Calculated properties

tetragonal Al3Ti (#139), interstitial O (O_i), tetragonal D0_22-ordered, space group I4/mmm (No. 139)
functional: r2SCAN meta-GGA
relaxation volume (256-site supercell): 7.5 Å³
distance from the defect atom to the nearest Al atom: 1.84 Å
Bader charge of the O defect atom: -1.82 e